[DFT-PBE] Ge4 Nb1 Ti1(110) slab [F222, #22], 6.5 Å film: vacuum work function = 4.47 eV
[DFT (LDA)] N1 Te2 Ti1 Zr1 [R3m, #160], two-dimensional crystal, 1 layer (remark: doubtful): vacuum work function = 4.70 eV
[DFT-PBE] HfZrCN [R3m], (11-20) surface, 4.9 Å film: vacuum work function = 3.30 eV
[DFT-PBE] Ni1 Pd1 Si2(100) slab [Pmn21, #31], 6.8 Å film: vacuum work function = 4.61 eV
[DFT (LDA)] Hf1 Se8 Ta2 Zr1, two-dimensional crystal: vacuum work function = 5.14 eV
[DFT-PBE] Nb1 Ta1 W3(110) slab [I4mm, #107], 6.8 Å film: vacuum work function = 4.72 eV
[WC] Nb1 O4 V1(110) slab [I41md, #109], 7.0 Å film: vacuum work function = 4.93 eV
[DFT-PBEsol] Co1 W1(11-20) slab [P-6m2, #187], 8.1 Å film: vacuum work function = 4.28 eV
[DFT-PBEsol] Ga2 Nb3(100) slab [P4/mbm, #127], 3.5 Å film: vacuum work function = 4.30 eV
[optB88-vdW] 1T-niobium(IV) sulfide [P-3m1, #164], two-dimensional crystal, 3 layers: vacuum work function = 5.63 eV
[DFT-PBEsol] Co1 Fe1 Ni2(110) slab [Pmmm, #47], 8.0 Å film: vacuum work function = 5.12 eV
[DFT-PBE] BaMn2P2 [I4/mmm], (101) surface, 3.6 Å film: vacuum work function = 3.83 eV